Calculated properties

Ga2 Mo12 Ni1 Pt1 in No. 202
functional: DFT (PBEsol)
calculated band gap Eg: 0.0 eV

La1 Ru2 Sb2 in No. 139, (101) face, film 8.2 angstroms in thickness
functional: MACE-MPA-0 (machine-learned potential)
surface energy σ: 1.1 J m-2

Fe1 N2 Sr1 in No. 14
functional: N12
remark: doubtful: it includes the strain energy of another functional's geometry
E_form: -0.3 eV/atom

HfTi2SnS8 in P2/m, neutral O interstitial, 24-atom cell, from the pure elements
functional: GAM
remark: doubtful: it includes the strain energy of another functional's geometry
formation energy E_f: -0.5 eV

Al2 Cu3 Ga1 Se6 in No. 5, Sn_Al (site 1 of 3), 1 in every 8 substituted
functional: vdW-DF-C09
remark: doubtful
total magnetic moment per cell: 0.301 μ_B
max. atomic spin moment ms: 0.051 μ_B

Co5 Nb1 Ni1 Ta1 in No. 123
functional: PBEsol+DMFT
maximum long-time d-shell magnetic moment in the paramagnetic phase: 0.234 μ_B
largest instantaneous d-shell moment m_inst: 1.727 μ_B

Al4PAs3 in P3m1, S substituting for As (site 2 of 3), 1 in 12
functional: SevenNet-0 (machine-learned potential)
ΔE_sub: -0.5 eV

Se in P212121, neutral Se interstitial, 32-atom cell, from the pure elements
functional: r²SCAN+rVV10
remark: doubtful: it includes the strain energy of another functional's geometry
formation energy E_f: 0.2 eV

Ge2 S1 Se7 Sn2 in No. 156, S_Se^0 (site 4 of 7), supercell of 36 atoms
functional: HSE03
calculated largest gap near EF: 0.403 eV
calculated energy separation between the highest filled and lowest empty states: 0.403 eV

Pt2 Si3 in No. 194, (10-10) face, film 6.8 angstroms in thickness
functional: DFT (PBEsol)
electron work function: 4.9 eV

Cd3 Mg3 S5 Se1 in No. 6
functional: DFT (r2SCAN)
lattice parameter a: 7.108 Å
lattice parameter b: 4.111 Å
c-axis lattice parameter: 10.09 Å

Y5Ag2In in I4/mcm, Mg substituting for In, 1 in 4
functional: DFT-LDA
remark: doubtful: it includes the strain energy of another functional's geometry
ΔE_sub: 1.4 eV

Ag1 Al6 Cu1 in No. 225, Mn_Cu, 1 in every 4 substituted
functional: DFT-LDA
density of states N(E) averaged over approximately EF ± 0.4 eV: 0.409 states/eV per atom
total magnetic moment per cell: 2.285 μ_B
max. atomic spin moment ms: 2.300 μ_B

Al1 Cu1 Fe1 Ti1 in No. 216, Cu_Fe^0, supercell of 32 atoms
functional: DFT (PBEsol)
density of states N(E) averaged over approximately EF ± 0.4 eV: 0.758 states/eV per atom

Zr4NbPd3 in P4/mmm, (110) surface, 7.2 Å film
functional: HSEsol
remark: doubtful: it includes the strain energy of another functional's geometry
surface energy σ: 1.9 J m-2

Ca1 Cu4 P2 in No. 166, Co_Cu (6-fold site), 1 in every 16 substituted
functional: MACE-MPA-0 (machine-learned potential)
ΔE_sub: 0.1 eV